Crystal  Symmetry  Case  experiment  Theory  Result
FeSi-type CoSi(001) surface  -  8.8 Å thick film  -  PET-OMat-S (machine-learned potential)  γ_surf 1.90 J/m^2
ordered MoS1.5Te0.5  P3m1  -  -  DFT (r2SCAN)  calculated E_LUMO − E_HOMO 0.000 eV
Ni2InBi  Pmn21  (100) surface, 6.0 Å film  -  PW91  calculated band gap 0.00 eV
α-Ga2O3  R-3c  (10-11) surface, 8.3 Å film  bulk Ga2O3 (α, corundum, R-3c): band gap 5.1 eV  HSE06@PBE  calculated band gap 3.67 eV